Calculations on cubic CaCu4In in F-43m with DFT-r2SCAN yield a volume of 15.4 Å³/atom.
Calculations on L10 NiPt in P4/mmm with OFR2 yield a volume of 12.9 Å³/atom.